| crystal | symmetry | case | functional | remark | result |
|---|---|---|---|---|---|
| tetragonal Rh<sub>5</sub>NbSe | P4/mmm, no. 123 | (001) slab | r2SCAN meta-GGA | on (001), next to Rh | barrier to splitting gaseous H2O in r2SCAN 0.21 eV; barrier to splitting adsorbed H2O in r2SCAN 0.56 eV; transition-state energy for splitting H2O in r2SCAN 0.21 eV; energy of H2O's fragments side by side in r2SCAN -0.51 eV |
| orthorhombic PbTi<sub>2</sub>B | Cmcm, no. 63 | - | r2SCAN meta-GGA | - | net moment 0.00 μB/atom |